Calculated properties

1. TaWC2 in Pmm2, No. 25, neutral vacancy on the Ta sublattice (V_Ta), 32-atom cell: DFT-PBE electronic DOS in a window of about ±0.4 eV centered on the Fermi energy 0.460 states/eV per atom